DFT results

Q: What does r2SCAN give for tetragonal Ti3VFe2 in P4/mmm?
A: The band center ε_3d − E_F of occupied Ti states is -1.87 eV, the band center ε_3d − E_F of occupied V states is -1.59 eV and the band center ε_3d − E_F of occupied Fe states is -1.85 eV.

Task: estimate the r2SCAN result for monoclinic CrNi3Pd4 in C2/m.
Answer: band center ε_3d − E_F of occupied Cr states -1.89 eV, band center ε_3d − E_F of occupied Ni states -1.91 eV and band center ε_4d − E_F of occupied Pd states -3.28 eV

Q: What does r2SCAN give for monoclinic Na2CrPuS4 in P2/m?
A: The band center ε_3p − E_F of occupied S states is -3.46 eV.

Q: What does r2SCAN give for orthorhombic Ca2La3Mg2 in Cmmm?
A: The band center ε_4f − E_F of occupied La states is -0.60 eV.

Q: What does r2SCAN+U give for cubic CuMnFe4O8 in F-43m?
A: The band center ε_3d − E_F of occupied Cu states is -2.21 eV, the band center ε_3d − E_F of occupied Mn states is -2.25 eV and the band center ε_3d − E_F of occupied Fe states is -6.25 eV.